Computed values

NbAs in I41md, (100) surface, 6.9 Å film
functional: HSE06
remark: doubtful: the step to a band edge, which was taken from another method's bands, may not hold here
WF: 4.7 eV

hexagonal close-packed titanium, Ta_Ti, substituted fraction x = 1/36
functional: r2SCAN
energy of substitution: 0.4 eV

ordered MgS₀.₅Se₀.₅(112̄0) slab in R3m, rhombohedral, 10.1 Å thin film
functional: LDA
surface energy γ: 0.6 J/m2

Ti2InN3 in P-3m1, (10-10) surface, 8.0 Å film
functional: PBEsol
density of states N(E) averaged over approximately EF ± 0.2 eV: 0.289 states/eV per atom